Computed values

1. AlN in P6_3mc, (10-10) cleavage with As replacing N atoms at the fracture plane, wurtzite structure, 1.62 As per nm² or 1 per 4 primitive cells of the plane, neutral cell, cut between atomic planes 1.79 Å apart, with Al and N outermost on both sides: DFT (r2SCAN) (remark: not checked against measurements; may depend on the slab's thickness) change in relaxed cleavage energy per arsenic atom (energy of segregation from the crystal to the cleaved surface, negative means embrittlement) -3.90 eV, relaxed (W_sep − W_sep,pure)/W_sep,pure -20.9 %, relaxed cleavage energy (sum over both faces) 3.83 J/m²